With LDA, we obtain for In substituting for Y (next to 2 B and 4 Se) in Y5BSe4 (space group I4/m) (1 in 15) (remark: doubtful: it includes the strain energy of another functional's geometry) a substitutional energy of 3.78 eV. With MACE-MPA-0 (machine-learned potential), we obtain for Ge_{Ga} (site 3 of 5) in orthorhombic Ba2Ga7Sn (space group C222, No. 21) (substituted fraction x = 1/21) a substitutional energy of 0.25 eV. Calculations on Sb_{Pb} (site 2 of 4) in monoclinic Pb4Cd2SnTe7 (space group Cm, No. 8) (substituted fraction x = 1/12) with GGA-PBEsol yield a substitutional energy of 0.81 eV. Calculations on Co_{Pd} in tetragonal HfPdCu (space group P4/nmm, No. 129) (substituted fraction x = 1/8) with GGA-PBEsol yield a substitutional energy of 1.03 eV. With mBEEF, we obtain for Cs_{Ba} in tetragonal BaCrS2 (space group P4/nmm, No. 129) (substituted fraction x = 1/8) (remark: doubtful: it includes the strain energy of another functional's geometry) a substitutional energy of 2.38 eV. Calculations on Ga_{Cd} (site 2 of 5) in monoclinic Cd5ZnS3Te3 (space group Cm, No. 8) (substituted fraction x = 1/15) with HSE06 (remark: doubtful) yield a substitutional energy of 1.38 eV. Calculations on Se_{O} in pyrite-type RuO2 (substituted fraction x = 1/32) with LDA (remark: doubtful: it includes the strain energy of another functional's geometry) yield a substitutional energy of 4.57 eV. Calculations on In substituting for Mg (14-fold site) in Mg4Zn3 (space group P6/mmm) (1 in 24) with GGA-PBEsol yield a substitutional energy of 0.14 eV. Calculations on Sn substituting for Si (next to 2 Ge and 2 Si) in GeSi2 (space group P2/m) (1 in 16) with LDA (remark: doubtful: it includes the strain energy of another functional's geometry) yield a substitutional energy of 0.58 eV. Calculations on Au_{Pt} in tetragonal Ba4PtPd2 (space group I-42d, No. 122) (substituted fraction x = 1/4) with r²SCAN (remark: doubtful: two programs disagree under PBEsol) yield a substitutional energy of 0.22 eV. Calculations on P substituting for S (site 1 of 2) in Y4CS3 (space group I4/mmm) (1 in 12) with r²SCAN yield a substitutional energy of 0.98 eV. Calculations on Sb_{S} (site 1 of 7) in trigonal Ta2Sn2S7Se (space group P3m1, No. 156) (substituted fraction x = 1/28) with r2SCAN+D3(BJ) yield a substitutional energy of 2.42 eV. Calculations on Pd_{In} in beta-W-type Nb3In (substituted fraction x = 1/8) with r2SCAN+rVV10 (remark: doubtful) yield a substitutional energy of -0.37 eV. With LDA, we obtain for Cr substituting for Cu in chalcopyrite CuAlS2 (space group I-42d) (1 in 10) (remark: doubtful: it includes the strain energy of another functional's geometry) a substitutional energy of 1.38 eV. Calculations on Sb substituting for As (site 4 of 7) in In8PAs7 (space group Cm) (1 in 21) with r2SCAN+D3(BJ)-ATM yield a substitutional energy of 0.49 eV. With r²SCAN, we obtain for In_{Tl} in trigonal Tl2ZrF6 (space group P-3m1, No. 164) (substituted fraction x = 1/6) a substitutional energy of 0.50 eV. With r²SCAN, we obtain for O substituting for P in a sheet of GeP (1 in 18) a substitutional energy of -0.89 eV. Calculations on Au substituting for V in VIr3 (space group Pm-3m) (1 in 8) with HSE06 yield a substitutional energy of 4.02 eV. With r²SCAN, we obtain for Cl_{Te} in trigonal Cd2SeTe (space group P3m1, No. 156) (substituted fraction x = 1/9) a substitutional energy of 0.04 eV. With r2SCAN+rVV10, we obtain for Sn_{Ga} (next to 3 As and 1 Se) in orthorhombic Ga5As3Se3 (space group Pmm2, No. 25) (substituted fraction x = 1/30) (remark: doubtful) a substitutional energy of 1.80 eV. With mBEEF, we obtain for As_{Se} (site 2 of 6) in monoclinic MgCd2Se3 (space group Cm, No. 8) (substituted fraction x = 1/12) (remark: doubtful: it includes the strain energy of another functional's geometry) a substitutional energy of 2.24 eV. With BEEF-vdW, we obtain for a vanadium atom occupying a Nb lattice site in hexagonal Zr3Nb2MoN6 (space group P-6m2, No. 187) (substituted fraction x = 1/8) (remark: doubtful: it includes the strain energy of another functional's geometry) a substitutional energy of 0.78 eV. Calculations on N_{O} (next to 2 Ge and 1 Ti) in orthorhombic TiGeO4 (space group Pmc21, No. 26) (substituted fraction x = 1/16) with SevenNet-l3i5 (machine-learned potential) yield a substitutional energy of 4.29 eV. Calculations on Sb_{Ti} in NiAs-type TiSe (space group P63/mmc, No. 194) (substituted fraction x = 1/18) with MACE-MPA-0 (machine-learned potential) yield a substitutional energy of 3.57 eV. Calculations on Bi_{Te} (site 1 of 2) in orthorhombic Hg5S2Te3 (space group F222, No. 22) (substituted fraction x = 1/9) with PET-OMAD-S+D3(BJ) (machine-learned potential) yield a substitutional energy of 0.98 eV. With r²SCAN, we obtain for Re_{Ti} in anti-CdI2-type Ti2O (space group P-3m1, No. 164) (substituted fraction x = 1/18) a substitutional energy of 2.71 eV. Calculations on Hg_{Ag} in monoclinic AgNCO (space group P21/m, No. 11) (substituted fraction x = 1/8) with vdW-DF-cx (remark: doubtful: it includes the strain energy of another functional's geometry) yield a substitutional energy of 0.85 eV. With HSE06, we obtain for Mo substituting for Ga (site 2 of 2) in CaGa4O7 (space group C2/c) (1 in 16) a substitutional energy of 3.11 eV. Calculations on Au_{Hg} (4-fold site) in tetragonal Rb5Hg19 (space group I4/m, No. 87) (substituted fraction x = 1/19) with PET-OMAD-S (machine-learned potential) yield a substitutional energy of 0.15 eV. Calculations on Te_{P} in trigonal InGa3PAs3 (space group P3m1, No. 156) (substituted fraction x = 1/4) with r2SCAN+SOC (remark: doubtful: it includes the strain energy of another functional's geometry) yield a substitutional energy of 0.79 eV. With MS-B86bl, we obtain for Al_{Ir} in L10 VIr (substituted fraction x = 1/16) (remark: doubtful: it includes the strain energy of another functional's geometry) a substitutional energy of 0.00 eV. Calculations on Cu substituting for Ge (4-fold site) in Ge3N4 (space group I41/amd) (1 in 12) with WC (remark: doubtful: it includes the strain energy of another functional's geometry) yield a substitutional energy of 4.20 eV.